Calculated properties

With r²SCAN-D4/SMD//B3LYP-D4, we obtain for H3PO4-assisted hydrolysis of the Si–O bond in SiF3-OHf(OH)3 (hafnium silicate cluster model) in aqueous solution (3 additional explicit H₂O, etchant at 1 mol L⁻¹, associative reaction path) (remark: this method missed its lab check; includes the metal's uptake of water; the metal may hold too few waters; forms with a further bridge, which can be much lower, were left out) a Gibbs free energy change from the separated reactants to the fourth intermediate (an adduct) at 25 °C of -24.9 kJ mol⁻¹, a ΔG(TS5, Si-O breaking) at 25 °C relative to separated reactants of -18.3 kJ mol⁻¹ and a Gibbs free energy of the product complex relative to the separated reactants at 25 °C of -53.6 kJ mol⁻¹.